Simulation summary

formula	symmetry	case	experiment	method	remark	result
As₄Co₃O₁₄	P1̄	-	-	PBE+U	-	largest on-site spin moment 3.090 μ_B
AgCo₃Cr₄O₁₂	Im3̄	-	-	PBE+U	-	largest on-site spin moment 2.820 μ_B
Al₉Gd₂RhRu₂	Cmcm	-	-	PBE+U	-	largest on-site spin moment 6.940 μ_B
Se₅TaV	I4mm	-	-	vdW-DF-cx	doubtful	largest on-site spin moment 0.431 μ_B
FeGa₄MnO₈	F4̄3m	under uniaxial strain of -2.4% in the [110] direction	-	PBEsol	not the ground state	largest on-site spin moment 4.359 μ_B; strain-induced change in total energy 3.826 meV atom⁻¹; stress along the uniaxial loading direction (positive for tension) -4.686 GPa
manganous sulfate (MnSO₄)	F4̄3m	external pressure of 1.5 GPa	MnSO4 (orthorhombic, Cmcm) at ambient pressure: ordered moment 4.8 μB (for Mn, 4.2 K)	PBEsol	-	largest on-site spin moment 3.888 μ_B
FeCl3	Pm-3m	at 8 GPa	FeCl3 (rhombohedral) at ambient pressure: ordered moment 4.3 μB (for Fe, neutron diffraction)	SCAN	-	largest on-site spin moment 3.690 μ_B
BaNb₂O₁₁V₂	R3̄m	-	-	PBE+U	-	largest on-site spin moment 0.000 μ_B
F₄MnZn	P4/mmm	-	-	PBEsol+U	-	largest on-site spin moment 4.718 μ_B
CaCrSiO5	C2/c	-	-	PBE+U	-	largest on-site spin moment 2.200 μ_B
BiO₈Tl₂V₃	C2/m	-	-	PBE+U	-	largest on-site spin moment 1.890 μ_B
CrCsF₆Zn	Imma	-	-	PBE+U	-	largest on-site spin moment 2.910 μ_B